compound & symmetry & case & method & remark & result \\
\hline
Pt2NiZn & P4/mmm & Mn_Ni center, substituted fraction x = 1/8 & GGA-PBEsol & doubtful & density of electronic states g(E) within roughly 0.4 eV on either side of the Fermi level 0.845 states/eV per atom; degree of spin polarisation around EF 17.64 %; total spin moment per cell 0.440 Bohr magnetons; largest local spin magnetic moment μ_spin 3.520 Bohr magnetons \\
ScRuNiZn & F-43m & - & OFR2 & doubtful: it includes the strain energy of another functional's geometry & formation energy from the elements -0.29 eV atom⁻¹ \\
Al2PAs & P-4m2 & neutral P vacancy, 32-atom cell & r²SCAN & doubtful: the cell's symmetry or starting geometry may have kept it from a lower structure & average nearest-neighbor outward relaxation at the defect site -0.164 Å; greatest distance moved by any host atom 0.197 Å \\
BaPd6Sb4 & P-6m2 & Sn_Sb center (9-fold site), substituted fraction x = 1/12 & HSE & - & density of electronic states g(E) within roughly 0.4 eV on either side of the Fermi level 0.373 states/eV per atom \\
Ti3Ta2C4 (001) surface & C2/m & d_slab = 6.5 Å & HSE & - & E_vac − EF 3.74 eV \\
Y4ZnSe3 & Pm-3m & - & r²SCAN & - & lattice parameter along the a axis 5.792 Å \\
BaPdO3 (100) surface & C2/m & d_slab = 9.7 Å & HSE & - & E_surf 0.42 J m-2 \\
Sn3PtS5Te3 & Cm & - & HISS & - & density of electronic states g(E) within roughly 0.4 eV on either side of the Fermi level 0.081 states/eV per atom \\
Sc4CNO2 & I4/mmm & - & SevenNet-0 (machine-learned potential) & without LO-TO splitting & maximum zone-center phonon frequency (no LO-TO splitting) 530 1/cm \\
Hf2PtS6 & P-3m1 & neutral Pt vacancy, 36-atom cell & DSH & - & calculated max. energy gap near EF 1.296 eV; calculated energy of the lowest unoccupied state relative to the highest occupied state 1.296 eV \\
Sr3VSi2O8 & P-3m1 & Sn_Si center, substituted fraction x = 1/6 & DD-RSH-CAM & - & calculated max. energy gap near EF 4.625 eV; calculated energy of the lowest unoccupied state relative to the highest occupied state 4.625 eV; total spin moment per cell 9 Bohr magnetons; largest local spin magnetic moment μ_spin 2.387 Bohr magnetons \\
PtNi7Ge8 & Cm & Fe_Ni center (site 4 of 5), substituted fraction x = 1/14 & r²SCAN & - & lattice parameter along the a axis 10.74 Å; b 6.910 Å; lattice parameter c 5.896 Å; mean dopant–neighbour distance over the 10 closest atoms 2.567 Å; volumetric strain based on volume per atom -0.287 % \\
chalcopyrite CdGeAs2 & - & Cr_Ge center, x_Cr = 25% & GGA-PBEsol & - & total spin moment per cell 2 Bohr magnetons; largest local spin magnetic moment μ_spin 2.180 Bohr magnetons \\
AuHgS & C2/m & - & SCAN+rVV10 & doubtful & directional harmonic mean hole mass ⟨1/mh*⟩⁻¹ 0.367 m_e \\
cubic Mg2Si & - & Mo_Mg center, substituted fraction x = 1/16 & PBEsol+DMFT & - & maximum PM-phase persistent d-shell moment 1.188 Bohr magnetons; largest instantaneous d-shell moment m_inst 2.152 Bohr magnetons \\
CuBC4N4 & P-43m & Se_N center, x_Se = 12.5% & HLE17 & - & total spin moment per cell 0.998 Bohr magnetons; largest local spin magnetic moment μ_spin 0.572 Bohr magnetons \\
Ti2Co2Pd & P4/mbm & (101) surface, 6.6 Å film & r²SCAN & - & density of electronic states g(E) within roughly 0.2 eV on either side of the Fermi level 0.833 states/eV per atom \\
CdPo & F-43m & - & TASK & - & calculated bandgap energy 0.49 eV \\
Ti3In & Fm-3m & (110) surface, 9.3 Å film & GGA-PBEsol & doubtful: the cells may differ in a second way, such as a distortion that only some of them made, so their differences needn't come from the stated change & z_max − z_min of the slab's atomic positions 8.015 Å; minimum interatomic distance 2.640 Å \\
TiRu3P2 & Pmc2_1 & - & HSE & - & density of electronic states g(E) within roughly 0.4 eV on either side of the Fermi level 0.170 states/eV per atom \\
Na2LiNb3Rh3In3 & Imm2 & - & GGA-PBEsol & - & formation energy from the elements -0.12 eV atom⁻¹ \\
Cr7Ge & P4/mmm & middle pair & r2SCAN+SOC & doubtful & density of electronic states g(E) within roughly 0.4 eV on either side of the Fermi level 0.402 states/eV per atom; total spin moment per cell 4.159 Bohr magnetons; largest local spin magnetic moment μ_spin 2.283 Bohr magnetons; maximum absolute local orbital moment 0.009 Bohr magnetons \\
Hf7ZrN8 & P-1 & v_Hf[0] center (site 4 of 4), cell size N_atoms = 32 & HSE03 & - & density of electronic states g(E) within roughly 0.4 eV on either side of the Fermi level 0.220 states/eV per atom \\
CsGdMnSe3 & Cmcm & - & HISS & not the ground state & calculated max. energy gap near EF 2.579 eV; calculated energy of the lowest unoccupied state relative to the highest occupied state 2.579 eV; largest local spin magnetic moment μ_spin 7.057 Bohr magnetons \\
W3VS7Se & P3m1 & Te_Se center, substituted fraction x = 1/4 & r²SCAN & doubtful: it includes the strain energy of another functional's geometry & ΔE_sub 1.07 eV \\
Ga3Fe5N & I4mm & - & OFR2 & - & net magnetic moment μ 0.40 Bohr magnetons per atom \\
Pb2CdSeTe2 & C2/m & v_Cd[0] center (next to 6 Te), cell size N_atoms = 36 & r²SCAN & - & average nearest-neighbor outward relaxation at the defect site 0.069 Å \\
MnGa2O4 & I-4 & v_Mn[0] center, cell size N_atoms = 35 & GGA-PBEsol & doubtful & calculated max. energy gap near EF 0.379 eV \\
UReB4 (010) surface & Cmmm & d_slab = 13.9 Å & HSEsol & - & calculated bandgap energy 0.00 eV \\
Ta3NbMn2 & - & slab model of the (110) surface, ~9 Å thick ({110} of the parent cubic lattice) & GGA-PBEsol & - & E_vac − EF 4.57 eV \\
Li10ZnAgCu2 & C2 & - & GGA-PBEsol & - & density of electronic states g(E) within roughly 0.4 eV on either side of the Fermi level 0.358 states/eV per atom; enthalpy of mixing ΔH_mix from the Imm2 end members Li5AgCu and Li5ZnCu -5.428 meV atom⁻¹ \\
WMo (111) surface & Fd-3m & d_slab = 7.3 Å & r²SCAN & - & density of electronic states g(E) within roughly 0.2 eV on either side of the Fermi level 0.759 states/eV per atom \\